Formula  Method  Remark  Result
Al(CH2CHCH2)(C2H5)2(ads) on Ni2Al3(10-11) with Al termination  rev-vdW-DF2  -  adsorption-induced change in zero-point energy -0.04 eV; net charge of the adsorbed species by Bader analysis -1.85 e; ΔΦ_ads at an area of 1.21 nm² per adsorbate -0.01 eV; top harmonic vibrational frequency of the adsorbed species 2984 cm-1
PH3 adsorbed on the Al/Ru-terminated RuAl(110) surface  rev-vdW-DF2  some starts fell apart, so it may be short-lived  adsorption-induced change in zero-point energy 0.09 eV; net charge of the adsorbed species by Bader analysis 0.09 e; ΔΦ_ads at an area of 1.01 nm² per adsorbate -0.44 eV; top harmonic vibrational frequency of the adsorbed species 2310 cm-1